Simulation summary

| compound | space group | system | functional | remark | result |
|---|---|---|---|---|---|
| copper(II) sulphide | P4_2/mmc | - | PBEsol | - | average DOS within approximately ±0.2 eV of the Fermi level 0.393 states/eV per atom; average vF 6.236 10⁵ m/s |
| Li4VO4F | Cc | - | PBE+U | - | formation energy -2.63 eV per atom |
| Ga2Al4PAs5 | P3m1 | +3.6% shear deformation between [0001] and [1-100] | PBEsol | - | computed smallest valence-to-conduction band gap at the same k-point 0.972 eV |
| MgNiO2 | C2/m | under biaxial strain of -0.75% in the (001) plane | HSE06 | - | computed E_gap 3.76 eV |
| FeInF5 | Cmcm | - | r2SCAN | - | highest spin moment of any atom 3.720 μB |
| HfGeSi4N8 | Pm | - | PBEsol | - | average nearest-neighbor distance at the 4-coordinate Hf site 1.986 Å |
| Li2ScTaS4 | P2/m | - | PBE | - | cell length a 6.133 Å; b 3.495 Å; c lattice constant 6.308 Å; mass density 4.519 g/cm³; average nearest-neighbor distance 2.543 Å; conventional-cell β 90.29 ° |
| B2NP | R3m | +1.6% biaxial strain in the (11-20) plane, other dimensions held | LDA | doubtful: the gap is so narrow that the bands may be crossed or inverted | computed E_gap 0.14 eV |